bare anatase TiO2(101), etch step F2(g) → F (on 1 O) + F (on 1 Ti) (F2 breaking its F-F bond), 1.16 nm² cell by r2SCAN+rVV10 (remark: not checked against measurements) -> adsorption energy before reaction (negative if bound) -0.30 eV, reaction energy (from the separated reactants to the product) -2.15 eV
NH2 adsorbed on Mo(321) precovered with 6.3 I per nm², 1.11 nm² cell by r2SCAN+rVV10//rev-vdW-DF2 (remark: the same calculation in rev-vdW-DF2 missed its lab check on clean surfaces) -> formation energy (against NH3(g) and H2(g)) -1.24 eV, change in adsorption energy from the clean surface (positive if weaker) 0.63 eV
second intermediate in the aqueous oxidation of the Ge-Si bond of Ge(SiH₃)(OH)₂-SiH₃ (a cluster model of SiGe) by H₂O₂, no further explicit waters, etchant at 1 mol/L, multistep oxidation; at this point: with the bond whole by B3LYP-D4/C-PCM -> Ge-Si distance (bond to the leaving group) 2.445 Å
C₂H₆(ads) → C₂H₅(ads) + H(ads) on Al-terminated NiAl(100) by rev-vdW-DF2 -> C-H distance in the transition state (breaking bond) 1.48 Å, magnitude of the transition state's imaginary frequency (rigid slab) 1274 cm-1, net Bader charge on the adsorbate in the transition state -0.76 e, zero-point correction to the forward barrier -0.17 eV
aqueous conversion of [Te(C2HO4)(OH)3(H2O)2] (octahedral, singlet, ligand bound by 1 carboxyl O, protonated at carboxyl O) to [Te(C2O4)(OH)2(H2O)2] (octahedral, singlet, ligand bound by 2 carboxyl O), balanced by liquid water; ligand, in any protonation state: oxalate by ωB97M-V/SMD//B3LYP-D4 with 12 explicit outer waters and a learned potential's vibrations (remark: not checked against measurements; unsure by about 10 kJ/mol) -> standard Gibbs energy change at 25 °C 16.0 kJ/mol
a shorted capacitor of polar (Pca21) Hf0.5Zr0.5O2 (001) between Ag(111) electrodes, 8 cation planes thick, ordered alloy, fcc Ag strained to fit the film, abrupt single-domain model, polarization counted from cubic fluorite, polarized from bottom to top, with one O moved from the film's outermost layer into the electrode at the bottom interface, one per 79 Å², neutral cell by PBEsol with a finer k-mesh on r2SCAN+rVV10 geometries (remark: the same calculation in r2SCAN+rVV10 missed its lab check) -> energy to move that O into the electrode 2.99 eV
hydroxylated hexagonal La2O3(0001), with 10.0 OH per nm², Cl atom (in ClF, which has no bond to the surface; bonded to F; accepting an H bond from O) of reacted ClF3 (split into ClF2 (on La) and F (on La)), coverage 0.83 per nm² by r2SCAN on r2SCAN+rVV10 geometries (remark: one of several forms of this termination; the surface is metastable, as it has a lower form; other products may be lower; a little less sure, as it converged slowly) -> Bader charge of Cl (with the core hole, counting its charge) 0.73 e, adsorbate's gain of Bader electrons with the core hole (which overstates the charge transfer) 0.13
Si(OEt)4 adsorbed on hydroxylated monoclinic HfO2(001), with 7.6 bridging OH per nm², non-dissociative adsorption, θ = 0.95 nm⁻² by r2SCAN+rVV10 -> deformation energy of the surface 0.82 eV, deformation energy of the adsorbate 3.08 eV, interaction energy of the deformed adsorbate and surface -5.68 eV, nonlocal dispersion term of the adsorption energy -0.92 eV
c-silicon, Sb_Si–Te_Si center, charge 0, spin 1/2, about C3v symmetry, nucleus: Si with 4 Si at 2.36 Å, 4.46 Å from the atom with the most spin, mean of 3 alike by HSE (remark: the cell is far too small for this state) -> net spin on the atom (in its Voronoi cell) 0.002 electrons, net s spin on the atom (in its PAW sphere) 0.002 electrons
β-gallium(III) oxide (C2/m), Fe_Ga–S_O center, most stable configuration of each charge state by r²SCAN (remark: not checked against measurements) -> relaxation volume (charge -1, Fermi level at the valence band top) 15.4 Å³, relaxation volume (charge -1, Fermi level at the conduction band bottom) 8.2 Å³
vacant O site in amorphous Sn–Zn oxide (Sn:Zn = 2:1), per-site values, averaged by DD-PBE0 (remark: a learned potential made the glass; not checked against measurements) -> lowest single-hop barrier (charge +2, the vacancy moves) 0.72 eV
NH-terminated TiN(111) (1 ML of NH on the sites of the next N layer), N atom (in C6H18N3Ti; bonded to 2 C and Ti; accepting an H bond from N; one of 2 alike) of the adsorbed product of the step N-Ti(NEtMe)3* + NH3 → N-Ti(NH2)(NEtMe)2* + HNEtMe (earlier: Ti(NEtMe)4 binds at N-H and loses NEtMe as HNEtMe), at a coverage of 1.08/nm² by PBEsol ΔSCF on r2SCAN+rVV10 geometries (remark: its lab check passed, but had no case like this; an idealized termination; the product may have lower forms; the hole is probably overscreened in this small cell) -> core-level N 1s binding energy (from the Fermi level, calibrated to one measured line) 398.03 eV, core-level N 1s binding-energy shift (relative to the substrate's own line) 0.60 eV
IrCp(CO)2 adsorbed on Ir(111) precovered with 5.6 CO per nm², surface cell area 1.61 nm² by RPBE//rev-vdW-DF2 (remark: the same calculation in rev-vdW-DF2 missed its lab check on clean surfaces; an adsorbate's ring lies on the surface, and has nearly left its metal) -> adsorption energy (negative if bound) 0.53 eV, change in adsorption energy from the clean surface (positive if weaker) 1.89 eV
Ge monomer on Al(110) by r2SCAN+rVV10 -> distance to the nearest Al atom (at the easiest hop's saddle) 2.48 Å, height above the clean surface's outermost atom (at the easiest hop's saddle) 1.28 Å, Bader charge (at the easiest hop's saddle) -1.30 e, magnitude of its Hirshfeld spin moment (at the easiest hop's saddle) 0.00 μB
Ti-substituted 2H-MoS₂ (P63/mmc, 12.5% of the Mo sublattice, 2.3×10²¹ dopants/cm³), bulk layered host at its undoped r2SCAN+rVV10 lattice constants, regularly spaced neutral dopants, without spin-orbit effects by HSE06 on r2SCAN+rVV10 geometries (remark: not checked against measurements; its carriers are neither clearly free nor bound) -> energy of the conduction valley at K relative to the band edge (undoped host) 0.002 eV, change on doping in the energy of the conduction valley at K relative to the band edge 0.026 eV
HCOOH* dissociation to HCOO* and H* on the PhEt-covered Ru(101̄5) surface (1.8 PhEt/nm²), 1.69 nm² cell, PhEt: ethylbenzene by r2SCAN+rVV10//rev-vdW-DF2 (remark: the same calculation in rev-vdW-DF2 missed its lab check on clean surfaces' barriers) -> reverse activation barrier from the separately adsorbed products 2.22 eV